Simulation summary

HSE06-D3(BJ)//r²SCAN+rVV10 with a ωB97M-V cluster correction predicts that the reaction SiH2(g) → SiH2* (addition to dangling bonds; the Si atom bridges the two sites) at the two atoms of one dimer (bare Si and bare Si) on Cl-terminated Si(001)-(2×1) except at the reaction site (surface cell area 2.36 nm²) (remark: not checked against measurements; a structure isn't fully relaxed) has a reaction energy (from the separated reactants to the product) of -3.57 eV. RPBE//rev-vdW-DF2 gives atomic Si adsorbed on Si-terminated MnP-type RhSi(011) (axes b < a < c) (remark: the same calculation in rev-vdW-DF2 missed its lab check) a formation energy (against SiH4(g) and H2(g)) of -0.36 eV. harmonic transition-state theory on rev-vdW-DF2 predicts that the elementary step SiFN(CH3)2* → SiN(CH3)2* + F* on the Ni-terminated (100) surface of δ-Ni2Si (axes b < a < c) (remark: this method missed its lab check on barriers) has a log10 of the forward rate constant in s⁻¹ (200 °C) of -0.4, a log10 of the forward rate constant in s⁻¹ (300 °C) of 1.9, a log10 of the forward rate constant in s⁻¹ (400 °C) of 3.6 and a log10 of the backward rate constant in s⁻¹ (300 °C, per site at unit coverages) of 8.2. r²SCAN+rVV10 predicts that OH adsorbed on the clean MgO(100) surface (non-dissociative adsorption, θ = 0.71 nm⁻²) has a deformation energy of the surface of 0.45 eV, a deformation energy of the adsorbate of 0.00 eV, an interaction energy of the deformed adsorbate and surface of -1.62 eV, a nonlocal dispersion term of the adsorption energy of -0.09 eV, a zero-point energy change on adsorption of 0.12 eV and a highest harmonic wavenumber of the adsorbate of 3793 cm-1. r²SCAN+rVV10 gives the reaction Si-O + H2O → Si-OH + H-O of one molecule with one Si-O bond in amorphous Y2Si2O7 network (at one 1.57 Å bond picked for a low transition state, with the attacked Si bonded to 4 O, and the leaving O to 1 Si and 1 Y at an angle of 139° to the bond, with the molecule beside it, before it reacts) (remark: a learned potential made the glass; other bonds change too) a Bader charge of the attacked Si of 3.22 e, a Bader charge of the leaving O of -1.56 e, a Bader charge of the molecule's O of -1.33 e and a Bader charge of the transferred H of 0.67 e. r2SCAN meta-GGA gives the point defect In_Hf in monoclinic HfO2 (P21/c, #14) (μ_tot(q = 0) = 1 μB, μ_tot(q = -1) = 0 μB) (remark: the same atoms are lower as another defect; depends on the cell's size; this method missed its lab check) a transition level above valence band (0/-1) of 0.09 eV and a transition level below conduction band (0/-1) of 4.49 eV. ωB97M-V//ωB97X-D3(BJ) gives gaseous Mg(NHtBu) (name: (tert-butylamido)magnesium) (remark: not checked against measurements) an adiabatic ionization energy (the cation is rearranged) of 6.50 eV. ωB97M-V//ωB97X-D3(BJ) predicts that Cl⁻ formation from gaseous PCl2(SH) by electron-induced ion-pair dissociation, leaving PCl(SH)⁺ (remark: not checked against measurements) has a thermochemical threshold energy at 0 K of 7.55 eV. PBEsol at r²SCAN's lattice gives the point defect P_Al in alpha-Al2O3 (R-3c, #167) (defect charge +2, C3 point symmetry) a mean distance from P to 3 O neighbours (for the defect's P) of 1.695 Å. ωB97X-D3(BJ) gives the product complex of the gas-phase ligand exchange Ir(CH2CHCH2)(CO)3 + BH3 → IrH(CO)3 + BH2CH2CHCH2 (singlet) a B-C distance (bond that the reaction forms) of 1.58 Å and a B-C Mayer bond order (bond that the reaction forms) of 1.04. r²SCAN on r²SCAN+rVV10 geometries gives a surface O atom (bonded to Si, and to Sn of the adsorbate; accepting an H bond from O; 0.1 Å above the adsorbate-free surface's top heavy atom) beside reacted Sn(NMe2)4 (turned into C8H26N4Sn (with H2 from the slab, on O)) on α-quartz SiO2(0001) surface at a geminal hydroxyl coverage of 9.7 nm⁻² (at a coverage of 0.70/nm²) (remark: other products may be lower) a Bader charge of O (ground state) of -1.48 e and a Bader charge of O (with the core hole, counting its charge) of -0.86 e. HSE06 on r²SCAN+rVV10 geometries predicts that a cell of 16 MgO formula units in the NaCl structure with 2 Be substituting for Mg ((111) layer commensurately strained to TiN, single SQS realization, P1 space group) (remark: not checked against measurements) has a computed band gap of 6.20 eV. HSE06 on r²SCAN geometries predicts that a Zn atom (bonded to 4 O; 3.75 Å from the defect) at an O vacancy holding one H (charge +1; as H on metal; the missing O was bonded to 1 In, 1 Ga and 1 Zn; nearest metals Ga at 1.7 Å, Zn at 2.1 Å, In at 2.3 Å, Zn at 2.8 Å and Zn at 3.0 Å) in amorphous form of InGaZnO4 (remark: such values missed their lab check; a learned potential made the glass) has a quadrupole coupling C_Q of ⁶⁷Zn of 12.9 MHz. r²SCAN with semicore states predicts that a Ga atom (bonded to 4 O at 1.80 to 1.86 Å) in amorphous In-Ga-Zn oxide (In:Ga:Zn = 3:1:2) (defect-free, quenched sample 3) (remark: such values missed their lab check; a learned potential made the glass) has a quadrupole coupling C_Q of ⁷¹Ga of -11.9 MHz. B2GP-PLYP-D3(BJ)//ωB97X-D3(BJ) gives gaseous OsI4 (name: osmium tetraiodide) (remark: not checked against measurements; the ion may have a lower form) an adiabatic ionization energy of 7.77 eV. r²SCAN ΔSCF on r²SCAN+rVV10 geometries predicts that an N atom (bonded to 2 C and Ti; N-C 1.45 Å, N-Ti 1.99 Å) of intact adsorbed Ti(NMe2)4 on RuAl(110) (clean surface) (at a coverage of 1.00/nm²) (remark: not checked against measurements) has an initial-state part of the N 1s shift (relative to N bonded to 2 C and Ti in gaseous Ti(NMe2)4, after adding the adsorbate-free surface's work function) of 1.34 eV. ωB97M-V/SMD//B3LYP-D4 with no outer waters gives [Ga(S2O3)(H2O)5]⁺ in aqueous solution (octahedral, singlet, ligand bound by 1 S; ligand, in any protonation state: thiosulfate) an intrinsic atomic orbital charge on Ga of 1.17 e, an intrinsic atomic orbital charge on the S2O3 ligand of -1.21 e, a mean intrinsic atomic orbital charge per water ligand of 0.21 e and an intrinsic atomic orbital charge on the most positive H of 0.451 e. PBEsol on r²SCAN geometries gives Pd substituting for Al at the (110) antiphase boundary in RhAl (Pm-3m, #221) (1/2[1-11] translation, with the structure then moved off ideal parallel to the fault plane) (remark: not checked against measurements; the reference site may not be converged) a segregation energy (on the site nearest the fault plane, negative if bound) of 0.176 eV. r2SCAN meta-GGA predicts that an O atom (bonded to 2 In and 1 Zn; to 3 In and 1 Zn without the defect; 2.77 Å from the defect) at an O vacancy holding one H (charge +1; as H on metal; the missing O was bonded to 1 In, 2 Ga and 1 Zn; nearest metals Ga at 1.8 Å, Zn at 2.0 Å, Ga at 2.3 Å, In at 2.6 Å and In at 3.3 Å) in amorphous In-Ga-Zn oxide (In:Ga:Zn = 2:1:3) (remark: not checked against measurements; a learned potential made the glass; without the cell's charged background, about 0.2 eV higher per unit of positive charge; with the core hole its sign may differ) has an initial-state O 1s binding-energy shift (relative to its element's mean in the defect-free film) of 0.17 eV and an initial-state O 1s binding-energy shift (relative to the same atom without the defect) of -0.02 eV. r²SCAN+rVV10 gives Pb:Hf0.5Zr0.5O2 in the antipolar Pbca phase, 3.12 cation% Pb, with compensating V_O on 1.56% of O sites (relaxed lattice parameters and positions (zero stress), one Zr16Hf15PbO63 SQS, no configurational averaging) a volume per cation site of 33.47 Å³. rev-vdW-DF2 gives an adatom of C on free-standing monolayer 1T-HfS2 (remark: the same atoms are lower as another defect; not checked against measurements) a binding energy of the free neutral atom to the sheet (positive if bound) of 3.67 eV. ωB97M-V//ωB97X-D3(BJ) gives the gas-phase dissociation SiF3(NEtMe)⁺ → SiF3 + NEtMe⁺ (rearranged) (remark: not checked against measurements) a dissociation energy at 0 K of 0.95 eV. transition-state theory with Eckart tunneling on ωB97M-V//ωB97X-D3(BJ) predicts that the gas-phase abstraction Si(CH3)3(N(CH3)2) + H → Si(CH3)3(N(CH2)(CH3)) + H2 has a log10 of the reaction probability per collision (100 °C, high-pressure limit) of -3.7, a log10 of the reaction probability per collision (200 °C, high-pressure limit) of -3.4, a log10 of the reaction probability per collision (300 °C, high-pressure limit) of -3.2 and a log10 of the reaction probability per collision (400 °C, high-pressure limit) of -3.0. r²SCAN-D4/SMD//B3LYP-D4 predicts that the aqueous cleavage of the Si-N bond of Si(NH2)3-NH2 (a cluster model of silicon nitride) by OH⁻ (3 further explicit waters, etchant at 1 mol/L, associative path) (remark: this method missed its lab check; ωB97M-V's Si-N barriers are far below those from measured etch rates) has a Gibbs energy barrier at 25 °C (largest rise from the reactants or any minimum reached first) of 66.9 kJ/mol and a log10 of the Eyring rate per bond in s⁻¹ (25 °C, 1 mol/L of etchant) of 1.1.